Computed values

With r²SCAN, we obtain for monoclinic La$_3$In$_4$Ge$_2$ in C2/m a ρ$_{calc}$ of 6.756 g cm⁻³, an avg. NN distance r$_{NN}$ of 2.876 angstrom, a cell length a of 12.26 angstrom, a b-axis length of 4.539 angstrom, a unit cell dimension c of 9.156 angstrom and a lattice angle β of the conventional cell of 99.77 °. With HSE06, we obtain for monoclinic Cu$_4$ZnHgSn$_2$Se$_6$Te$_2$ in Cm (+3% [010] uniaxial strain) a calculated electronic band gap of 0.37 eV. With rev-vdW-DF2, we obtain for trigonal CaB$_2$F$_8$ in P$\bar{3}$m1 (+0.8% equibiaxial strain in (0001)) a strain component in the direction normal to (0001) of -1.140 %. With r²SCAN, we obtain for tetragonal Na$_2$SnH$_5$F in I4mm a median energy of optical transitions of 7.436 eV. Calculations on orthorhombic MgMn$_2$SSe$_2$ in Imm2 with LDA (remark: not the ground state) yield a largest on-site spin moment of 4.213 μB. Calculations on PdAlF6 in C2/m (on the lattice of PdInF6) with r2SCAN+rVV10 yield an avg. NN distance r$_{NN}$ of 1.892 angstrom and a mean distance between the aluminum site and the 6 closest atoms of 1.890 angstrom. Calculations on monoclinic Li$_2$CdSiS$_2$Te$_2$ in C2 with PET-OMat-S (machine-learned potential) yield a B$_0$ of 35 GPa. With r²SCAN, we obtain for rhombohedral Co$_2$S$_3$ (cobalt(III) sulfide) in R$\bar{3}$c a DOS near E$_F$ (about ±0.2 eV) of 0.174 states/eV per atom.